Simulation summary

DFT-r2SCAN gives a Se-on-S substitution in Y₈CTe₃S₃ in #166 (site fraction 1/6) a density of states within about 0.4 eV of the Fermi level of 0.427 states/eV per atom.

AM05 gives a Zn-on-Si substitution (10-fold site) in W₃Si₄ in #139 (12.5% Zn substitution) a density of states within about 0.4 eV of the Fermi level of 0.295 states/eV per atom.

DFT-HSE06 gives a Zr-on-U substitution in URu₂Si₂ in #12 (site fraction 1/6) a density of states within about 0.4 eV of the Fermi level of 0.366 states/eV per atom, a spin polarisation near the Fermi level of 0.05 %, a net spin moment of the cell of 2.346 μB and a largest spin moment on one atom of 2.107 μB.

mTASK gives a neutral native Cu interstitial in Sc₄ZrCu in #123 (24-site supercell) a density of states within about 0.4 eV of the Fermi level of 0.923 states/eV per atom.

rVV10 gives TaW₂MoS₈ in #1 a density of states within about 0.4 eV of the Fermi level of 0.276 states/eV per atom.

DFT-HSE06 predicts that CaNi2Cu4 in I4/mmm has a density of states within about 0.4 eV of the Fermi level of 0.345 states/eV per atom.

WC gives As substituting for Pd in B2 PdCu in Pm-3m (1 in 16) (remark: doubtful) a density of states within about 0.4 eV of the Fermi level of 0.721 states/eV per atom.

DFT-HSE06 predicts that a neutral Sn vacancy defect (site 1 of 3) in Sn₃Si₄C₃ in #8 (30-site supercell) (remark: doubtful: a label or description may not fit the structure that was computed) has a density of states within about 0.4 eV of the Fermi level of 0.106 states/eV per atom.

DFT-PBEsol gives Ti substituting for Co in CoPt3 in Pm-3m (11.1% Ti) a density of states within about 0.4 eV of the Fermi level of 1.296 states/eV per atom, a spin polarisation near the Fermi level of -41.36 %, a net spin moment of the cell of 22.48 μB and a largest spin moment on one atom of 1.958 μB.

r2SCAN+rVV10+SOC gives a Pb-on-Ag substitution (site 1 of 3) in Pd₂Ag₅ in #12 (site fraction 1/20) a density of states within about 0.4 eV of the Fermi level of 0.291 states/eV per atom.

BEEF-vdW gives Co substituting for Fe (site 2 of 2) in UFe8Al4 in I4/mmm (12.5% Co) (remark: doubtful) a density of states within about 0.4 eV of the Fermi level of 0.995 states/eV per atom, a spin polarisation near the Fermi level of -24.47 % and a largest spin moment on one atom of 2.084 μB.

HISS predicts that an In-on-Ag substitution in BaAg₂Al in #194 (site fraction 1/16) has a density of states within about 0.4 eV of the Fermi level of 0.449 states/eV per atom.